Computed values

Q: What does HSE06 give for Ba1 Bi1 O6 Os1 (P312, No. 149)?
A: The DOS within ~0.4 eV of EF is 0.192 states/eV per atom, the spin polarization around the Fermi energy is 98.44 % and the maximum local spin moment is 0.709 μ_B.

Task: estimate the PET-MAD-S 1.6 (machine-learned potential) result for N3 Si2 Ti5 (Immm, No. 71).
Answer: maximum phonon frequency at Γ (simulation cell) 633.1 1/cm

Q: What does LDA give for the (10-10) face of Cl2 I1 Na1 (P6_3/mmc, No. 194) (film 3.8 angstroms in thickness)?
A: The calculated E_gap is 1.78 eV.

Task: estimate the rev-vdW-DF2+SOC result for an atomically thin sheet of I1 O1 Pu1 (P4/nmm, No. 129) (1 layer thick) (remark: doubtful).
Answer: DOS within ~0.2 eV of EF 1.690 states/eV per atom

Q: What does r2SCAN give for K2NaMnCl6 (I4/m)?
A: The cell length a is 6.886 angstrom and the cell length c is 10.71 angstrom.

Task: estimate the r2SCAN+D3(BJ) result for Y3PSe2 (P-3m1).
Answer: enthalpy of formation -2.09 eV per atom

Q: What does r2SCAN give for the Al_{Ga} defect in Br1 Ga1 S1 (Pmn2_1, No. 31) (site fraction 1/8) (remark: doubtful: it includes the strain energy of another functional's geometry)?
A: The substitution energy E_sub is -1.15 eV.

Q: What does PBEsol give for the (10-10) face of Co1 V1 (P6_3/mmc, No. 194) (film 8.1 angstroms in thickness)?
A: The E_surf is 3.18 J/m^2.

Task: estimate the r2SCAN result for the (010) surface of PtPdSi2 (P21/m) (7.1 Å film).
Answer: E_vac − EF 4.87 eV

Task: estimate the r2SCAN+rVV10 result for the (100) face of Co1 I2 O6 (P2_1, No. 4) (film 10.8 angstroms in thickness) (remark: doubtful: it includes the strain energy of another functional's geometry).
Answer: E_surf 0.75 J/m^2

Task: estimate the HSE06 result for the neutral V_{N} defect (next to 2 Al and 2 Sc) in Al3 N8 Sc5 (P-4, No. 81) (32 atoms per supercell).
Answer: calculated widest DOS gap near the Fermi level EF 1.168 eV, calculated HOMO-LUMO energy gap ΔEHL 0.550 eV, total spin magnetic moment of the cell 1 μ_B and maximum local spin moment 0.083 μ_B

Task: estimate the r2SCAN result for the F_{S} defect (next to 2 Cu and 2 Ge) in copper germanium sulfide (Cu2GeS3) (Imm2, No. 44) (site fraction 1/15).
Answer: cell length a 3.798 angstrom, b-axis lattice constant 11.12 angstrom, cell length c 5.246 angstrom, ⟨d⟩ from the doped site to its 4 NNs 2.663 angstrom and relative variation of the volume per atom 0.853 %